Calculated properties

Crystal; Symmetry; System; Functional; Result
TiVO3; R-3; Zr substituting for Ti, 1 in 8; r2SCAN; "lattice parameter a 5.092 Å; lattice constant c 13.99 Å; mean distance between the dopant and its 6 nearest neighbours 2.098 Å; relative change in mean atomic volume 1.746 %"
Zr6B2CS3; C2/m; -; r2SCAN; "lattice parameter a 15.84 Å; cell length b 3.504 Å; lattice constant c 7.307 Å; calculated density 5.788 g/cc; average nearest-neighbor distance 2.451 Å; interaxial angle β in the conventional cell 106.7 deg"
La2Co3CuAs4; P-4m2; Al substituting for As (site 2 of 3), 5% Al; r2SCAN; "lattice parameter a 4.217 Å; lattice constant c 9.659 Å; mean distance between the dopant and its 4 nearest neighbours 2.431 Å; relative change in mean atomic volume -0.084 %"
Ti4Hf3C3N4; I4mm; O(N) center (site 2 of 4), 12.5% O substitution; r2SCAN; "lattice parameter a 3.139 Å; lattice constant c 30.83 Å; mean distance between the dopant and its 6 nearest neighbours 2.256 Å; relative change in mean atomic volume 0.083 %"
Y2IrNi; P4/mmm; Co(Ni) center, sublattice concentration 1/8; PBEsol; "lattice parameter a 4.765 Å; lattice constant c 3.348 Å; mean distance between the dopant and its 8 nearest neighbours 2.897 Å; relative change in mean atomic volume -0.215 %"
Pb4CdS5; I4; -; HSE06; "lattice parameter a 9.263 Å; lattice constant c 5.960 Å; calculated density 7.153 g/cc; average nearest-neighbor distance 2.768 Å; smallest interatomic separation 2.687 Å"
La4PtPd3; Pmm2; In(Pd) center (site 2 of 3), 16.7% In substitution; r2SCAN; "lattice parameter a 4.065 Å; cell length b 4.731 Å; lattice constant c 11.01 Å; mean distance between the dopant and its 9 nearest neighbours 3.158 Å; relative change in mean atomic volume 3.646 %"
Mg2CdSe2Te; Cm; Hg substituting for Cd, 1 in 6; r2SCAN; "lattice parameter a 7.525 Å; cell length b 13.13 Å; lattice constant c 7.092 Å; mean distance between the dopant and its 4 nearest neighbours 2.773 Å; relative change in mean atomic volume 0.114 %"
TaWSSe3; P3m1; Ga(W) center (next to 6 Se), sublattice concentration 1/6; r²SCAN+D3(BJ); "lattice parameter a 3.369 Å; lattice constant c 25.58 Å; mean distance between the dopant and its 6 nearest neighbours 2.628 Å; relative change in mean atomic volume 1.549 %"
HCoOCl; P63mc; Fe(Co) center, 25% Fe substitution; r2SCAN; "lattice parameter a 3.359 Å; lattice constant c 10.34 Å; mean distance between the dopant and its 3 nearest neighbours 2.119 Å; relative change in mean atomic volume 0.778 %"
delta-AuSn; P63/mmc; Ir substituting for Sn, 1 in 16; r2SCAN; "lattice parameter a 4.297 Å; lattice constant c 5.652 Å; mean distance between the dopant and its 6 nearest neighbours 2.747 Å; relative change in mean atomic volume -1.759 %"
ordered Ga0.875Al0.125As; P3m1; Sn(Ga) center (site 2 of 7), sublattice concentration 1/21; r2SCAN; "lattice parameter a 4.024 Å; lattice constant c 26.38 Å; mean distance between the dopant and its 4 nearest neighbours 2.644 Å; relative change in mean atomic volume 1.565 %"